{"compound": "Si-terminated bare CoSi2(111) surface (outermost trilayer Si-Co-Si)", "system": "Cl atom (bonded to W, and to Co and Si of the surface) of intact adsorbed WOCl4, at a coverage of 0.91/nm²", "method": "RPBE ΔSCF on r2SCAN+rVV10 geometries", "remark": "its lab check passed, but had no case like this; partly dissociated, with a bond stretched by over 18%; at best metastable, as a reacted form is lower", "Cl 2p3/2 binding energy (referenced to the Fermi level, calibrated to one measured line) [eV]": 198.53}
{"compound": "Sr-substituted rocksalt CaO (8 Sr_Ca per 16-f.u. cell)", "system": "single quasirandom supercell, lattice fixed at its zero-stress parameters, P1 symmetry, a ≤ b ≤ c in pseudocubic notation, single-domain state at 0 K", "method": "r2SCAN+rVV10 with PBEsol's Born charges and ε∞", "remark": "not checked against measurements", "a-axis relative permittivity between −1 and +1 MV/cm": 19.2, "electric-field-induced polarisation at 1 MV/cm along the stiffer of the ±a directions [μC/cm2]": 1.61, "energy storage density (ESD) at 1 MV/cm in the stiffer of the ±a directions [J/cm³]": 0.81, "electric-field-induced polarisation at 1 MV/cm along the softer of the ±a directions [μC/cm2]": 1.62, "stored energy density at 1 MV/cm along a (softer field polarity) [J/cm³]": 0.81}
{"compound": "layer of N atoms adsorbed on the (021) surface of ZrSi2 terminated by Si", "system": "axes c < a < b, 9.8 N atoms/nm²", "method": "RPBE on rescaled rev-vdW-DF2 geometries", "remark": "the same calculation in rev-vdW-DF2 missed its lab check on pure metals; the layer reconstructs the surface, and other reconstructions may be lower", "integral adsorption energy per N atom relative to gaseous NH3 − 3/2 H2, negative if exothermic [eV]": 0.33}
{"compound": "hexagonal Ti3SiC2", "space_group": "P6_3/mmc, hexagonal", "system": "Ca-on-Si substitution (Ca_Si)", "method": "PBEsol on r2SCAN geometries", "remark": "not checked against measurements", "defect formation energy of dissolved Ca, chemical potentials fixed by bulk Ca and bulk Si [eV]": 2.86}